Within an independent-particle absorption spectrum (r2SCAN, shifted to HSE06's gap), Cs3PO3S (space group P21/m) (gap: HSE06, wavelength: 589, thickness: 500) is found to have a calculated absorption onset offset E_onset − E_g of 0.24 eV, a n at 589 nm of 1.78 and a 589 nm birefringence of 0.062.